DFT results

formula	space group	system	method	remark	result
Mg3Sc2Si3O12	Ia-3d, cubic	-	DD-r2SCANH	-	theoretical band gap 8.23 eV
Si3BP5	C222, orthorhombic	-	r2SCAN+rVV10	-	volume 17.0 Å³/atom
Nd(CN2)F	P-6m2, hexagonal	-	r2SCANh	-	volume 14.7 Å³/atom
Tb2Mo2Fe15	R-3m, rhombohedral	-	DFT-r2SCAN	4f moments left out	magnetic moment 1.91 μB/atom
Lu2Fe3CoSi4	P4/nmm, tetragonal	-	DFT-r2SCAN	-	formation energy -0.60 eV/atom
Hf6CrMn3Ga2N2	R-3m, rhombohedral	element: N, hole: whole	r2SCAN, with a whole hole	-	cross-section at the first peak of the N K edge with a whole hole 1.837 Mb
BaAl2O3(TeO3)	P-1	-	DFT-r2SCAN	-	formation energy -2.63 eV/atom
Ca10Ni29H34	P4/mmm, tetragonal	-	DFT-r2SCAN	the magnetic order is undecided	largest atomic moment 0.84 μB; magnetisation 0.26 T; size of the spin polarisation at Fermi level 61 %; lead of parallel spins over the best other order -4 meV per magnetic atom